Calculated properties

* Sc2GeCl2 in R-3m: vdW-DF-C09 energy of formation -1.79 eV per atom
* Cu4IrTi in #216: PET-OMAD-S (machine-learned potential) energy of formation -0.18 eV per atom
* HfLa2MgO6 in #148: r2SCAN energy of formation -3.71 eV per atom
* Sr4Al2Ge2BiAs in #6: HSE06 (remark: doubtful: it includes the strain energy of another functional's geometry) energy of formation -0.63 eV per atom
* Cu7Pt2 in #162: r2SCAN+rVV10 energy of formation -0.07 eV per atom
* AuSbO2 in P63/mmc: PBEsol energy of formation -0.63 eV per atom
* Ga2Mg in #139: r2SCAN energy of formation -0.03 eV per atom [measured: Ga2Mg (phase not stated): formation enthalpy = -27.72 kJ/mol (derived from measured fusion and liquid mixing enthalpies, fusion and mixing calorimetry)]
* AlAgSe2 in #33: TM (remark: doubtful: it includes the strain energy of another functional's geometry) energy of formation -0.51 eV per atom
* IrCo2Ni2 in P4/n: MACE-MPA-0 (machine-learned potential) energy of formation 0.01 eV per atom
* CdZn7Pt in #42: HSE06 energy of formation -0.14 eV per atom
* Tl2AsBi in #122: MACE-MPA-0 (machine-learned potential) energy of formation 0.16 eV per atom
* HfPoSe4 in P2/m: HSE06 (remark: doubtful: it includes the strain energy of another functional's geometry) energy of formation -0.79 eV per atom